| crystal | symmetry | theory | spectral width of the transparent region above the lowest plasmon frequency [eV] | spectral bandwidth of optical hyperbolicity [eV] | chroma in the L*a*b* color space | L* colour parameter | CIELAB a* | b* color value (+ yellow, − blue) |
|---|---|---|---|---|---|---|---|---|
| Li2Zr3N4 | P-3m1 | r²SCAN | 0.13 | 0.30 | 14 | 65 | -11 | 10 |